DFT results

compound	method	Eckart tunneling factor at the highest transition state (100 °C)	Eckart tunneling factor at the highest transition state (200 °C)	Eckart tunneling factor at the highest transition state (300 °C)	Eckart tunneling factor at the highest transition state (400 °C)
gas-phase ligand exchange Nb((CH3)3CN)(N(CH3)2)3 + SiH2Cl2 → Nb((CH3)3CN)(N(CH3)2)2Cl + SiH2ClN(CH3)2	ωB97M-V//ωB97X-D3(BJ)	1	1	1	1
bimolecular gas-phase abstraction step CH₃ + NbF₅ → CH₃F + NbF₄	ωB97M-V//ωB97X-D3(BJ)	2.3	1.6	1.4	1.3